First-principles data

| crystal | symmetry | theory | ΔE_f [eV atom⁻¹] |
|---|---|---|---|
| ZnBeS2 | R3m | HSE06+D3 | -1.03 |